DFT results

Within HSE06 hybrid DFT, YScInN3 (P4/nmm) is found to have a calculated direct band gap of 1.653 eV and a hole eff. mass (directional harmonic avg.) of 0.396 m₀.
Within B1WC, InGa₃AlSb₅ (P1) is found to have a calculated largest energy gap near the Fermi level of 0.947 eV and a calculated energy separation between the highest filled and lowest empty states of 0.947 eV.
Within r2SCAN meta-GGA, a neutral Hf vacancy in La2Hf3O9 (I23) (28-atom cell, from the pure elements) is found to have a formation energy E_f of 15.48 eV.
Cs₂K₂CdAs₂ (R3̄m) was studied in mBEEF, where its hole eff. mass (directional harmonic avg.) equals 1.630 m₀.
Within r2SCAN meta-GGA, a (100) film of BaPdGe3 (about 9 Å thick, with Rh for the outermost Pd) is found to have a WF of 3.64 eV.
Within r2SCAN+SOC, La₂AlGa (Cmcm) is found to have a mean atomic volume of 25.8 A^3/atom.
Within DFT (PBEsol), Pb4SnSSe4 (C2/m) is found to have a bulk elastic modulus of 55 GPa.
Within DFT (PBEsol), a neutral Ni vacancy defect in LaScNiP₂ (P6₃mc) (30-atom cell, chemical potentials of the pure elements) is found to have a formation energy E_f of 1.38 eV.
A neutral Cd vacancy defect in cadmium tin arsenide (P4̄m2) (32-atom cell, chemical potentials of the pure elements) was studied in DFT-LDA (remark: doubtful), where its formation energy E_f equals 1.62 eV.
In incorporated on the Si sublattice (next to 1 Mo, 5 Pt and 2 Si) in MoPt₂Si₃ (Pmc2₁) (substituted fraction x = 1/12) was studied in r2SCAN+SOC, where its substitutional energy equals 1.03 eV.
Au substituting for Pt (site 1 of 2) in Ti6Pt7Al16 (Fm-3m) (1 in 7) was studied in r2SCAN meta-GGA, where its substitutional energy equals 2.04 eV.
Within DFT (PBEsol), V substituting for Cr (site 1 of 2) in SrCr4Se8 (R-3m) (1 in 8) is found to have a density of states within about 0.4 eV of the Fermi energy of 0.419 states/eV per atom, a spin polarisation of the electronic states near the Fermi level of 75.26 %, a cell spin magnetic moment of 19.27 μ_B and a largest atomic spin magnetic moment of 2.685 μ_B.
Within HSE06 hybrid DFT, the (100) Ag₂InGaSe₂Te₂ surface (C2) (12.5 Å slab) is found to have a calculated bandgap of 0.95 eV.
the (101) La₅Ga₄Al surface (P4/mmm) (10.9 Å slab) was studied in DFT (PBEsol), where its γ_surf equals 1.18 J m⁻².
MgAgZn2 (I-4m2) was studied in r2SCAN meta-GGA, where its density of states within about 0.4 eV of the Fermi energy equals 0.233 states/eV per atom.
Within PET-OMAD-S (machine-learned potential), Cu2HgSiTe3S (Cm) is found to have a transverse wave speed cT in a polycrystalline solid of 1.863 km/s and a ΘD (elastic) of 212.5 K.